With r2SCAN on r2SCAN+rVV10 geometries, we obtain for a surface Si atom (bonded to 3 O, and to F of the adsorbate; 1.8 Å below the adsorbate-free surface's top heavy atom) beside reacted GeF4 (split into F3GeHO (with OH from the slab, with no bond to the surface) and F (on Si)) on OH-terminated α-cristobalite SiO2(101) bearing 4.9 single Si–OH groups per square nanometer (adsorbate coverage of 0.61 per nm²) (remark: other products may be lower) an atoms-in-molecules (AIM) charge on Si in the ground state of 3.24 e and a Q_Bader of Si (final state, incl. core-hole charge) of 3.54 e.
With r2SCAN on r2SCAN+rVV10 geometries, we obtain for a surface Si atom (bonded to H and 3 Si; 1.7 Å below the surface's top heavy atom; one of 4 alike) of Si(100)-(2×1), with one NH2 and one H on each dimer, and every NH2 on the same side of the row an atoms-in-molecules (AIM) charge on Si in the ground state of 0.54 e and a Q_Bader of Si (final state, incl. core-hole charge) of -0.72 e.